Task: estimate the LDA result for HfTaS₂Se₂ (P2/m).
Answer: density of states within about 0.4 eV of the Fermi energy 0.396 states/eV per atom

Task: estimate the r²SCAN+D3(BJ)-ATM result for W₂Mo₂GeSi₇ (P4mm).
Answer: density of states within about 0.4 eV of the Fermi energy 0.096 states/eV per atom

Task: estimate the r2SCAN result for Ce₂FeCo₃P₄ (C222) (remark: doubtful).
Answer: density of states within about 0.4 eV of the Fermi energy 0.720 states/eV per atom, spin polarization P close to the Fermi level -33.01 %, largest local spin magnetic moment μ_spin 1.611 Bohr magnetons and mixing energy relative to CeFe₂P₂ and CeCo₂P₂ in the I4/mmm structure -5.213 meV per atom

Task: estimate the HSE06 result for Zr₂Ge (I4/mcm).
Answer: density of states within about 0.4 eV of the Fermi energy 0.342 states/eV per atom and highest Γ-point phonon frequency of the simulation cell 258.9 1/cm